Computed values

GdCr<sub>2</sub>Si<sub>2</sub>(100) surface (I4/mmm), 3.8-Å-thick slab
functional: PBEsol
surface energy: 2.15 J/m²

Al5PAsSb3 (Imm2), (010) surface, 4.2 Å film
functional: HSE12
remark: doubtful: it includes the strain energy of another functional's geometry
surface energy: 0.58 J/m²

Ta2WMo8 (C2/m), (001) surface, 20.5 Å film
functional: MACE-MPA-0 (machine-learned potential)
surface energy: 3.37 J/m²

PdIn2 (Fddd), (010) surface, 7.4 Å film
functional: PET-OMAD-S (machine-learned potential)
surface energy: 0.86 J/m²

Sc4GaN5 (Immm), (001) surface, 7.8 Å film
functional: r2SCAN
surface energy: 3.23 J/m²

NdRh2Ge2 (I4/mmm), (100) surface, 4.1 Å film
functional: r2SCAN
remark: doubtful: it includes the strain energy of another functional's geometry
surface energy: 1.53 J/m²

Ti<sub>2</sub>TaRu<sub>3</sub>(010) surface (Cmmm), 6.5-Å-thick slab
functional: WC
remark: doubtful: it includes the strain energy of another functional's geometry
surface energy: 2.63 J/m²

ScPd5Zn4 (P4/mmm), (101) surface, 9.3 Å film
functional: HISS
remark: doubtful: it includes the strain energy of another functional's geometry
surface energy: 1.55 J/m²

Sr<sub>2</sub>Pd(101) surface (I4/mcm), 12.7-Å-thick slab
functional: r2SCAN
surface energy: 0.50 J/m²

Ca<sub>2</sub>Pd<sub>6</sub>Sb(100) surface (C2/m), 14.2-Å-thick slab
functional: r2SCAN
surface energy: 1.18 J/m²

BaSrCdPBi (Cmc21), (100) surface, 6.9 Å film
functional: HSE06
surface energy: 0.65 J/m²

Hf<sub>2</sub>Te<sub>3</sub>(11-20) surface (R-3), 10.3-Å-thick slab
functional: HSE06
remark: doubtful: it includes the strain energy of another functional's geometry
surface energy: 0.55 J/m²